| Compound | Space group | Case | Theory | Remark | Result |
|---|---|---|---|---|---|
| AgScSnS₄ | Imma, orthorhombic | (011) slab, outermost layer a half-occupied layer of Sn, subsurface Ag | DFT (r2SCAN) | - | vacuum work function 5.82 eV |
| NaCl-type BaO | - | O vacancy (VO) | r2SCAN with HSE06 band edges | further charges may be stable | E_ZPL (hole capture, initial charge +1) 2.30 eV; Franck-Condon shift d_FC for capture of a hole by a center of charge +1 0.59 eV; mean energy of the phonons coupled to hole capture by a centre of charge +1 38 meV; lower-bound Huang-Rhys factor for capture of a hole by the defect with charge +1 15.4; classical barrier height E_b for nonradiative h⁺ capture at q = +1 1.25 eV; emission peak energy for radiative hole capture in charge state +1 1.72 eV |
| Bi2MgO4 | C2/m | (20-1) surface, ending in Bi over O, from the bulk band edges | hybrid DFT (HSE06) | - | electron affinity (EA) 2.53 eV |
| MnTiO₄ | P2₁/c, monoclinic | (101̄) slab, outermost layer 2 O, subsurface MnTi | r2SCAN+U | - | surface formation energy 1.27 J m-2 |
| monoclinic ZrO2 | P21/c | Sr on Zr's site next to Sr on Zr's site | hybrid DFT (HSE06) | the host may rearrange around Sr_Zr–Sr_Zr(0); the host may rearrange around Sr_Zr(+2) | binding energy E_b (energy cost of separating the pair) for Fermi level at the host's own trapped hole's level 0.70 eV |
| In₃GaP₄ | P4̄3m, cubic | - | DFT (r2SCAN) | - | ΔE_f -0.40 eV/atom |
| 4H-SiC | P6₃mc, hexagonal | P–O complex (P_C–Oᵢ) | DFT (r2SCAN) | P_C–O_i(+1) is lower with its parts further apart | binding energy E_b (energy cost of separating the pair) for (P_C–Oᵢ) (q = +1) formed from P_C (q = +1) + Oᵢ (q = 0) -0.13 eV |
| ZnAl₂S₄ | I4̄, tetragonal | (110) slab, outermost layer a half-occupied layer of AlS₂, subsurface ZnAlS₂, from the bulk band edges | DFT (r2SCAN) | - | ionization potential 7.51 eV |
| Y6SbO12 | R-3 | (0001) surface, ending in 3 O over 3 O and 3 Y | DFT (r2SCAN) | - | O surface-atom displacement along the outward normal, referenced to the slab center -0.12 angstrom |
| Sr₂Mn₂O₅ | Pbam, orthorhombic | (010) slab, outermost layer O, subsurface Sr, from the bulk band edges | hybrid DFT (HSE06) | - | electron affinity (EA) 2.77 eV |
| Ba7Ir6O19 | C2/m | (111) surface, ending in Ba over O, from the bulk band edges | DFT (r2SCAN) | - | electron affinity (EA) 2.82 eV |
| In₂TeS₂ | I4₁md, tetragonal | (001) slab, outermost layer a half-occupied layer of In, subsurface Te, from the bulk band edges | r2SCAN+rVV10 | - | ionization potential 5.54 eV |
| Mn₂CoIn | Imm2, orthorhombic | (001) slab, outermost layer Mn, subsurface Co | DFT (r2SCAN) | - | vacuum work function 4.08 eV |
| GeSbTe3 | R-3 | - | r2SCAN+rVV10 | - | single-layer electron affinity 4.10 eV; monolayer thickness between outermost atomic centers 3.96 angstrom; layer strain upon isolation from the bulk -0.4 %; layer-to-layer distance in the crystal 7.15 angstrom; d_min (interlayer, atom to atom) 4.01 angstrom |
| Cu₂HgSnSe₂S₂ | C2, monoclinic | (001) slab, outermost layer a half-occupied layer of Hg, subsurface Se | DFT (r2SCAN) | - | mean of the two principal surface stresses (tension positive) 0.1 N/m |
| Sr₄(CN₂)N₂ | Pnma, orthorhombic | (100) slab, outermost layer Sr, subsurface N, N and Sr | DFT (r2SCAN) | The ionisation energy lies outside the usual range, so it may be wrong | surface formation energy 0.74 J m-2 |
| GaSe | P-6m2 | I on Se's site, site 2g at 0 0 0.35, in the growth that favours it most | r2SCAN+rVV10 with HSE06 band edges | - | energy of formation for net charge +1 with the electron chemical potential at the VBM 0.50 eV; energy of formation for net charge 0 with the electron chemical potential at the VBM 1.76 eV; energy of formation for net charge -1 with the electron chemical potential at the VBM 3.08 eV |
| Sr₃Cu₂Sc₂O₅S₂ | I4/mmm, tetragonal | (101) slab, outermost layer a half-occupied layer of Sr, subsurface O, from the bulk band edges | DFT (r2SCAN) | - | electron affinity (EA) 0.85 eV |
| Ba₃CaSi₂ | Ibam, orthorhombic | Si self-interstitial (Siᵢ), at the defect's most favorable μ limit | r2SCAN with HSE06 band edges | further charges may be stable | energy of formation for net charge +2 with the electron chemical potential at the VBM 1.12 eV; energy of formation for net charge +1 with the electron chemical potential at the VBM 1.11 eV; energy of formation for net charge 0 with the electron chemical potential at the VBM 1.38 eV; energy of formation for net charge -1 with the electron chemical potential at the VBM 1.59 eV; energy of formation for net charge -2 with the electron chemical potential at the VBM 2.03 eV |
| skutterudite Co₂Ge₃Te₃ | - | Sb at the Te position (SbTe), Wyckoff position 18f (0.05, 0.6, 0.6), at the chemical potential limit most favorable to the defect | r2SCAN with HSE06 band edges | further charges may be stable | energy of formation for net charge +1 with the electron chemical potential at the VBM 0.62 eV; energy of formation for net charge -1 with the electron chemical potential at the VBM 0.64 eV |
| MgMnPd6 | I4mm | (101) surface, ending in Pd over Pd, Pd and Mg and, on the other side, ending in Pd over Pd and Mn | DFT (r2SCAN) | - | average surface energy 1.76 J m-2; average isotropic surface stress (positive = tensile) 1.3 N/m |
| Y₇ScO₁₂ | C2/c, monoclinic | - | DFT (r2SCAN) | - | average volume per atom 14.5 A^3/atom |
| TbBi₂O₄Br | P4/mmm, tetragonal | Mg at the Tb position (MgTb) | hybrid DFT (HSE06) | further charges may be stable; 4f levels left out | (+/−) CTL above the VBM 0.56 eV; (+/−) CTL below the CBM 1.71 eV |
| Al₄SnSe₇ | Pc, monoclinic | H interstitial defect (Hᵢ), at the defect's most favorable μ limit | r2SCAN+rVV10 with HSE06 band edges | - | energy of formation for net charge +1 with the electron chemical potential at the VBM 0.10 eV; energy of formation for net charge -1 with the electron chemical potential at the VBM 3.34 eV |